Computed values

ZnSe/Al0.25Ga0.75As on Ge(110) | HSE06 with spin–orbit coupling (remark: this method failed a lab check: barrier for electrons) | electron barrier from the first layer into the second 0.128 eV
Ag(001) on TiAl-ended Ti3AlC(001) (antiperovskite structure) | r²SCAN+rVV10 | work of separation 2.34 J/m² | work of adhesion (at most twice the metal's surface energy) 2.34 J/m² | contact angle 36.3 degrees | spacing 2.19 Å
SiO$_2$/HfO$_2$ (amorphous, oxide dipole layer with Ti/Be = 75/25) | DFT-r2SCAN (remark: a learned potential made the glass) | threshold shift -0.066 V | added thickness 2.11 Å | energy per cation from its crystalline oxide 0.239 eV
Cd(0001)/Ba$_4$As$_2$O(101) interface | r²SCAN+rVV10 | shortest distance across 2.67 Å | interface dipole 1.87 eV